Calculated properties

Task: estimate the r2SCAN+rVV10 result for a 4-layer stack of InSe in AbbA BccB CbbC AccA stacking (sites lettered from the bottom, anions in capitals).
Answer: lattice constant a (taken from the isolated layer and kept fixed) 4.005 Å

Q: What does DFT-LDA give for a 5-layer stack of WSe2 in AbA BcB CaC AcA CaC stacking (stacking sequence read from the bottom up, capital letters denote anions) (remark: not checked against measurements)?
A: The lattice constant a (taken from the isolated layer and kept fixed) is 3.252 Å, the potential step (top vacuum minus bottom vacuum) is -131.8 mV and the 2D electric polarization along the upward surface normal is -1.167 pC/m.

Task: estimate the r2SCAN+rVV10 result for antiparallel bilayer PtS<sub>2</sub> sliding from AbC AcB to AbC BaC stacking (-4% equibiaxial strain, bottom-up stacking notation, uppercase anions) (remark: not checked against measurements).
Answer: a (constrained to the lattice constant of an identically strained monolayer) 3.386 Å, change in the potential step ΔV = V(vacuum above) − V(vacuum below) -155.2 mV, switchable vertical polarization in 2D (half the absolute difference in areal dipole density between the two states) 0.687 pC/m, interlayer binding energy E<sub>b</sub> 19.26 meV/Å^2, sliding activation barrier E<sub>a</sub> 16.27 meV per unit cell and energy barrier per unit area for interlayer sliding 1.639 meV/Å^2

Q: What does optB86b-vdW give for a bilayer of α-In2Se3-type Ga2S3 (fourfold side down) sliding from AbBcA BaAcB to AbBcA CbBaC stacking (stacking sequence read from the bottom up, capital letters denote anions) (remark: not checked against measurements)?
A: The lattice constant a (taken from the isolated layer and kept fixed) is 3.610 Å, the change in the potential step ΔV = V(vacuum above) − V(vacuum below) is -40.2 mV and the switchable vertical polarization in 2D (half the absolute difference in areal dipole density between the two states) is 0.178 pC/m.

Task: estimate the rev-vdW-DF2 result for a 5-layer stack of MoS2 in AbA CaC AbA BcB CaC stacking (stacking sequence read from the bottom up, capital letters denote anions) (remark: not checked against measurements).
Answer: lattice constant a (taken from the isolated layer and kept fixed) 3.163 Å, layer-layer binding energy per vdW interface 22.66 meV/Å^2, potential step (top vacuum minus bottom vacuum) -126.2 mV and 2D electric polarization along the upward surface normal -1.117 pC/m

Task: estimate the DFT-LDA result for an antiparallel bilayer of WS2 on MoS2 sliding from AbA BaB to AbA CbC stacking (sites lettered from the bottom, anions in capitals, strained to a common lattice) (remark: not checked against measurements).
Answer: lattice parameter 3.126 Å, change in the potential step ΔV = V(vacuum above) − V(vacuum below) -2.7 mV, switchable vertical polarization in 2D (half the absolute difference in areal dipole density between the two states) 0.012 pC/m, energy barrier for sliding out of AbA BaB stacking 31.06 meV per unit cell, sliding barrier per unit area E<sub>b</sub>/A from AbA BaB stacking 3.671 meV/Å^2 and lateral sliding barrier from the AbA CbC-stacked structure 3.50 meV per unit cell

Task: estimate the r2SCAN+rVV10 result for a 5-layer stack of WS2 in AbA CaC AbA CaC AcA stacking (stacking sequence read from the bottom up, capital letters denote anions).
Answer: lattice constant a (taken from the isolated layer and kept fixed) 3.173 Å

Task: estimate the r2SCAN+rVV10 result for an antiparallel bilayer of MoSe2 on WSe2 sliding from AbA BaB to AbA CbC stacking (sites lettered from the bottom, anions in capitals, strained to a common lattice) (remark: not checked against measurements).
Answer: lattice parameter 3.303 Å, equibiaxial strain in the WSe<sub>2</sub> layer -0.01 %, equibiaxial strain in the MoSe<sub>2</sub> layer 0.01 %, change in the potential step ΔV = V(vacuum above) − V(vacuum below) 1.8 mV, switchable vertical polarization in 2D (half the absolute difference in areal dipole density between the two states) 0.008 pC/m and AbA BaB interlayer binding energy 21.78 meV/Å^2

Q: What does DFT-LDA give for a 3-layer stack of GaS in AbbA CaaC AccA stacking (sites lettered from the bottom, anions in capitals) (remark: not checked against measurements)?
A: The lattice constant a (taken from the isolated layer and kept fixed) is 3.532 Å, the potential step (top vacuum minus bottom vacuum) is 23.2 mV and the 2D electric polarization along the upward surface normal is 0.205 pC/m.

Task: estimate the r2SCAN+rVV10 result for antiparallel bilayer SnSe<sub>2</sub> sliding from AbC AcB to AbC BaC stacking (stacking sequence read from the bottom up, capital letters denote anions).
Answer: lattice constant a (taken from the isolated layer and kept fixed) 3.816 Å

Task: estimate the DFT-LDA result for a 4-layer stack of H-MoTe2 in AbA BcB CbC BcB stacking (sites lettered from the bottom, anions in capitals) (remark: not checked against measurements).
Answer: lattice constant a (taken from the isolated layer and kept fixed) 3.465 Å, potential step (top vacuum minus bottom vacuum) -70.0 mV and 2D electric polarization along the upward surface normal -0.620 pC/m

Task: estimate the DFT-LDA result for 4L MoSe<sub>2</sub> (AbA-CaC-BcB-CbC) (stacking sequence read from the bottom up, capital letters denote anions) (remark: not checked against measurements).
Answer: lattice constant a (taken from the isolated layer and kept fixed) 3.244 Å, potential step (top vacuum minus bottom vacuum) 138.0 mV and 2D electric polarization along the upward surface normal 1.222 pC/m

Task: estimate the rev-vdW-DF2 result for a 5-layer stack of BN in Ab Ca Ab Ca Ac stacking (stacking sequence read from the bottom up, capital letters denote anions) (remark: not checked against measurements).
Answer: lattice constant a (taken from the isolated layer and kept fixed) 2.509 Å, layer-layer binding energy per vdW interface 21.30 meV/Å^2, potential step (top vacuum minus bottom vacuum) -138.2 mV and 2D electric polarization along the upward surface normal -1.224 pC/m

Q: What does r2SCAN+rVV10 give for an α-In<sub>2</sub>Se<sub>3</sub> monolayer (biaxial strain of +2%, optimized from a polar starting geometry, lower metal four-coordinate and upper metal six-coordinate) (remark: not checked against measurements)?
A: The lattice parameter is 4.112 Å, the height difference h between the uppermost and lowermost atomic planes is 6.65 Å, the height of the middle anion above the metals' mean is 0.426 Å, the 2D electric polarization along the upward surface normal is -11.71 pC/m, the electrostatic potential offset of the upper vacuum from the lower vacuum is -1.323 V and the mean in-plane 2D stress (positive if tensile) is 1.94 N/m.

Q: What does rev-vdW-DF2 give for a parallel bilayer of CdBr2 on InSe sliding from AbbA BcA to AbbA CaB stacking (sites lettered from the bottom, anions in capitals, strained to a common lattice) (remark: not checked against measurements)?
A: The lattice parameter is 4.014 Å, the change in the potential step ΔV = V(vacuum above) − V(vacuum below) is 15.9 mV and the switchable vertical polarization in 2D (half the absolute difference in areal dipole density between the two states) is 0.071 pC/m.

Task: estimate the r2SCAN+rVV10 result for an In<sub>2</sub>S<sub>3</sub> monolayer (α-In<sub>2</sub>Se<sub>3</sub> prototype) (biaxial strain of -4%, optimized from a polar starting geometry, lower metal four-coordinate and upper metal six-coordinate) (remark: not checked against measurements; another form is lower than the polar one).
Answer: lattice parameter 3.715 Å, height difference h between the uppermost and lowermost atomic planes 6.57 Å, height of the middle anion above the metals' mean 0.352 Å, 2D electric polarization along the upward surface normal -14.97 pC/m, electrostatic potential offset of the upper vacuum from the lower vacuum -1.690 V and mean in-plane 2D stress (positive if tensile) -5.62 N/m